Simulation summary

formula  symmetry  functional  elastic stiffness c33 [GPa]  elastic stiffness c44 [GPa]  polycrystalline Poisson's ratio ν (Hill average)
HfTaNb4N6  P-6m2  HSE06  703.9  205.2  0.232